Computed values

crystal & symmetry & case & theory & electron work function [eV] \\
\hline
(001) Ho$_{3}$Pd$_{3}$Ga$_{8}$ surface & Immm, no. 71 & - & r²SCAN & 3.91 \\
NbNi2Al5 & I4/mmm & (114) surface, no spin & r²SCAN+rVV10 & 4.67 \\
(131) Cs$_{2}$Cr$_{3}$Te$_{6}$ surface & C2/m, no. 12 & - & r²SCAN & 4.03 \\
(110) Sn$_{5}$SbTe$_{4}$ surface & I4/mmm, no. 139 & - & r²SCAN & 4.34 \\
(001) Li$_{3}$MgAu$_{2}$ surface & C2/m, no. 12 & - & r²SCAN & 2.73 \\
(10$\bar{1}$7) Ni$_{3}$Pd$_{4}$ surface & R$\bar{3}$m, no. 166 & - & r²SCAN & 4.89 \\
(001) ReAlGe surface & P4/nmm, no. 129 & - & r²SCAN & 4.79 \\
(210) OsAl surface & Pm$\bar{3}$m, no. 221 & - & r²SCAN & 4.55 \\